Formula; Space group; Case; Theory; Result
Pt3Se4; R-3m, rhombohedral; -; Meep, on r2SCAN+D4; "wire-grid polarizer extinction ratio at 365 nm 21.9 dB; transmission of the wire grid at 365 nm 65 %"
W4Re3CN2; P-6m2, hexagonal; gap: HSE06, wavelength: 365, period: 100, width: 27, height: 150; Meep, on r2SCAN; "wire-grid polarizer extinction ratio at 365 nm 53.9 dB; transmission of the wire grid at 365 nm 65 %"
HfZrRh2Sb2; P-4m2, tetragonal; -; Meep, on r2SCAN with the gap of HSE06; "wire-grid polarizer extinction ratio at 365 nm 50.3 dB; transmission of the wire grid at 365 nm 58 %"
Sc4TaV3Ir8Sb8; P-4; -; Meep, on r2SCAN with the gap of HSE06; "wire-grid polarizer extinction ratio at 365 nm 55.3 dB; transmission of the wire grid at 365 nm 58 %"
Ag6PbSnGe6Si2P12; Cm; -; Meep, on r2SCAN with the gap of HSE06; wire-grid polarizer extinction ratio at 365 nm 64.2 dB
Re3H; P-3m1, trigonal; -; Meep, on r2SCAN; "wire-grid polarizer extinction ratio at 365 nm 47.7 dB; transmission of the wire grid at 365 nm 59 %"
rhodium vanadate (RhVO4); P4_3, tetragonal; gap: G0W0, wavelength: 365, period: 100, width: 30, height: 150; Meep, on r2SCAN+U with the gap of G0W0 from r2SCAN; "wire-grid polarizer extinction ratio at 365 nm 14.6 dB; transmission of the wire grid at 365 nm 70 %"
Bi2SnS4; Pnma, orthorhombic; -; Meep, on r2SCAN with the gap of HSE06; "wire-grid polarizer extinction ratio at 365 nm 64.4 dB; transmission of the wire grid at 365 nm 57 %"
C40 niobium disilicide; P6_222, hexagonal; gap: HSE06, wavelength: 365, period: 100, width: 30, height: 150; Meep, on PBEsol; "wire-grid polarizer extinction ratio at 365 nm 53.2 dB; transmission of the wire grid at 365 nm 57 %"
HfTaGeAs3; Pmm2, orthorhombic; gap: HSE06, wavelength: 365, period: 100, width: 30, height: 150; Meep, on PBEsol; "wire-grid polarizer extinction ratio at 365 nm 42.3 dB; transmission of the wire grid at 365 nm 62 %"
ScTaRu2; Fm-3m, cubic; -; Meep, on r2SCAN; "wire-grid polarizer extinction ratio at 365 nm 46.9 dB; transmission of the wire grid at 365 nm 61 %"
ScOsSi3; Cmmm, orthorhombic; gap: HSE06, wavelength: 365, period: 100, width: 30, height: 150; Meep, on r2SCAN; "wire-grid polarizer extinction ratio at 365 nm 26.5 dB; transmission of the wire grid at 365 nm 66 %"